Simulation summary

With r2SCAN+SOC, we obtain for Nb2Ru (space group No. 164) a calculated E_gap of 0.00 eV.
With r2SCAN, we obtain for zinc-blende BP (110) (d_slab = 4.8 Å) an average nearest-neighbour interatomic distance of 1.922 Å, a separation of the film's two opposite outermost atomic planes of 3.522 Å and a minimum nearest-neighbour distance of 1.913 Å.
With BEEF-vdW, we obtain for Mg substituting for Bi in Ba2Bi2O2Se3 (space group C2/m) (1 in 6) (remark: doubtful: it includes the strain energy of another functional's geometry) a substitution energy E_sub of -0.54 eV.
Calculations on a Ti atom occupying an Y lattice site in AlB2-type YB2 (site fraction 1/8) with PBEsol yield a substitution energy E_sub of -0.49 eV.
With PBEsol, we obtain for Mn2PdPtTe8 (space group No. 12) a formation energy of -0.27 eV atom⁻¹.
Calculations on an Al atom occupying a Cd lattice site (site 2 of 2) in ordered Mg0.4Cd0.6S (space group No. 166) (site fraction 1/9) with r2SCAN+SOC (remark: doubtful) yield a substitution energy E_sub of 0.09 eV.
With HSE06, we obtain for the (110) surface of TaNb4Mo5 (space group P4/mmm) (4.5 Å film) a calculated E_gap of 0.00 eV.
With r2SCAN+rVV10, we obtain for LaPdIn4 (space group No. 63) a formation energy of -0.64 eV atom⁻¹.
Calculations on a Bi atom occupying a Sn lattice site (site 1 of 3) in LaPtSn2 (space group No. 11) (site fraction 1/16) with r2SCAN yield an a of 4.688 Å, a unit-cell parameter b of 9.527 Å, a unit cell dimension c of 9.276 Å, an average of the 3 shortest interatomic distances from the doping site of 2.829 Å and an atomic volume change ΔΩ/Ω0 of 0.773 %.
With r2SCAN, we obtain for a neutral Ru interstitial in Ru5Al6 (space group No. 12) (33 atoms/cell) a largest atomic shift in the host crystal of 0.045 Å.
With TASK, we obtain for a sheet of WMoS3Te (space group Pm) (1 layer) (remark: doubtful) an orientationally averaged effective hole mass (harmonic average) of 2.958 m_0.
Calculations on In5N2PAs2 (11-20) (space group No. 160) (d_slab = 7.9 Å) with r2SCAN yield a CBM depth below vacuum of 4.52 eV.